We ran PBEsol ΔSCF on r2SCAN+rVV10 geometries on a C atom (bonded to 3 H and C; one of 3 alike) of intact adsorbed tBuNH2 on bare Cu(111) surface (1.14 nm⁻² coverage) (remark: not checked against measurements; the hole is probably overscreened in this small cell) and found that its core-level C 1s binding-energy shift (relative to C bonded to 3 H and C in gaseous tBuNH2, after adding the adsorbate-free surface's work function) is -0.65 eV.
When a C atom (in C8H25HfN4; bonded to 3 H and N; C-N 1.44 Å; one of 6 alike) of reacted Hf(NMe2)4 (turned into C8H25HfN4 (with H from the slab, on O)) on β-Si<sub>3</sub>N<sub>4</sub> (0001) with surface densities of 6.0 nm⁻² for OH and 6.0 nm⁻² for NH (0.67 nm⁻² coverage) is calculated with HSE06 ΔSCF on r2SCAN+rVV10 geometries (remark: not checked against measurements; the surface is metastable, as it has a lower form; other products may be lower), the C 1s CLS referenced to C bonded to 3 H and N in free Hf(NMe2)4, average of 8 like atoms is -0.22 eV.